Computed values

[transition-state theory on r2SCAN+rVV10] a single Cu adatom on one layer of pseudomorphic Nb on W(110) (remark: not checked against measurements; the added element's arrangement is assumed): per-path rate constant for hopping in the lowest-barrier direction at 25 °C = 7.3e+07 s⁻¹, per-path rate constant for hopping in the lowest-barrier direction at 100 °C = 5.1e+08 s⁻¹, per-path rate constant for hopping in the lowest-barrier direction at 250 °C = 4.6e+09 s⁻¹, per-path rate constant for hopping in the lowest-barrier direction at 400 °C = 1.6e+10 s⁻¹
[transition-state theory on r2SCAN+rVV10] lone S ad-atom on Ru(0001) (remark: this method missed its lab check on barriers; the program warned about an electronic state): per-path rate constant for hopping in the lowest-barrier direction at 25 °C = 17000 s⁻¹, per-path rate constant for hopping in the lowest-barrier direction at 100 °C = 880000 s⁻¹, per-path rate constant for hopping in the lowest-barrier direction at 250 °C = 8e+07 s⁻¹, per-path rate constant for hopping in the lowest-barrier direction at 400 °C = 9.9e+08 s⁻¹
[transition-state theory on RPBE with r2SCAN+rVV10's prefactor] single Ru_ad on Ru-substituted Mo(110) (top-layer Ru atomic fraction 0.25) (remark: not checked against measurements; the added element's arrangement is assumed): per-path rate constant for hopping in the lowest-barrier direction at 25 °C = 0.031 s⁻¹, per-path rate constant for hopping in the lowest-barrier direction at 100 °C = 18 s⁻¹, per-path rate constant for hopping in the lowest-barrier direction at 250 °C = 26000 s⁻¹, per-path rate constant for hopping in the lowest-barrier direction at 400 °C = 1.5e+06 s⁻¹
[transition-state theory on r2SCAN+rVV10] lone Ru ad-atom on Cu(100) (remark: this method missed its lab check on barriers): per-path rate constant for hopping in the lowest-barrier direction at 25 °C = 1.8 s⁻¹, per-path rate constant for hopping in the lowest-barrier direction at 100 °C = 540 s⁻¹, per-path rate constant for hopping in the lowest-barrier direction at 250 °C = 360000 s⁻¹, per-path rate constant for hopping in the lowest-barrier direction at 400 °C = 1.3e+07 s⁻¹